compound  symmetry  method  remark  energy of formation [eV/atom]
RuCo2Si6  P-3m1  DFT (PBEsol)  -  -0.48
GaB12C2  R-3m  r2SCAN meta-GGA  doubtful: it includes the strain energy of another functional's geometry  0.00
HfTaVN3  P3m1  DFT (PBE)  -  -1.17
TaCrN2  Imm2  SCAN  doubtful: it includes the strain energy of another functional's geometry  -0.91